Calculated properties

When an O atom (bonded to H and C) of intact adsorbed HCOOH on adsorbate-free Pt (111) facet (0.94 nm⁻² coverage) is calculated with RPBE ΔSCF on r2SCAN+rVV10 geometries (remark: not checked against measurements), the O 1s CLS with the bare substrate's work function added, vs. gaseous HCOOH (O site bonded to H and C) is -2.11 eV.

We ran LAK on r2SCAN geometries on α-Ga₂O₃ (R-3c) with 1.56 % of the Ga atoms substituted by Sb, i.e. 6.5×10²⁰ Sb per cm³ (neutral dopants in a periodic supercell, undoped r2SCAN lattice parameters, without SOC) (remark: not checked against measurements) and found that its VBM shift upon doping, with host-core alignment is -0.010 eV, its spectral weight P_Km(k) of the valence band edge state is 98 % and its projection of the VBM state onto Sb is 0.2 %.

We ran r2SCAN on SiC in F-43m, No. 216 (hydrostatic tensile loading) and found that its hydrostatic stress σ_h (tension positive) at 0.8% average linear strain is 5.18 GPa, its hydrostatic stress σ_h (tension positive) at 2% average linear strain is 12.0 GPa, its hydrostatic stress σ_h (tension positive) at 4% average linear strain is 21.2 GPa, its hydrostatic stress σ_h (tension positive) at 6% average linear strain is 28.1 GPa, its hydrostatic stress σ_h (tension positive) at 8% average linear strain is 33.0 GPa and its hydrostatic stress σ_h (tension positive) at 10% average linear strain is 36.5 GPa.

We ran r2SCAN+rVV10 on rev-vdW-DF2 geometries on an ordered monolayer of the thiol C11H22S (R-SH → RS* + H*, R = undec-10-enyl, H* on a surface anion) on bare (10-10) surface of AlN (areal density 2.59 nm⁻², 2-molecule supercell) (remark: this kind of calculation missed its lab check; such changes were mostly too negative) and found that its Φ_coated − Φ_uncoated (step in E_vac at zero band bending) is -0.54 eV.

We ran r2SCAN+rVV10 on a 5-atom Al cluster on TiN(111), with a full layer of NH in the places of the next N (remark: an idealized termination; this method missed its lab check; reactions weren't searched for, so a lower one may exist) and found that its energy of the surface-bond-breaking configuration relative to the lowest-energy intact configuration is -2.66 eV.

We ran r2SCAN+rVV10 on one V atom on a free-standing trigonal-prismatic (1H) MoTe₂ monolayer lacking one Te atom in the upper face and the Te atom directly beneath it (transition-state structure for through-plane migration across the sheet) and found that its E_def(sheet) is 1.44 eV.

We ran r2SCAN+rVV10//rev-vdW-DF2 on the sublimation In2(C12H26N2O2)2(Me)2(s) → In2(C12H26N2O2)2(Me)2(g) (C12H26N2O2 has SMILES CN(C)CCN(CC(C)(C)[O-])CC(C)(C)[O-]) (molecular solid, space group: P21/c, formula units per primitive cell: 2, packing: hypothetical, from the Al analog) (remark: the same calculation in rev-vdW-DF2 missed its lab check on differences between like compounds) and found that its E_sub (no ZPE or thermal corrections) is 188.4 kJ mol⁻¹ and its molar enthalpy of sublimation at T = 298 K, taken as the electronic sublimation energy minus 2RT is 183.4 kJ mol⁻¹.

We ran binary-encounter-Bethe (BEB) theory on G0W0 levels//ωB97X-D3(BJ) on gaseous InH3(py) (name: trihydrido(pyridine)indium) (remark: this method missed its lab check) and found that its total electron-impact ionization cross section at the peak is 18.7 Å².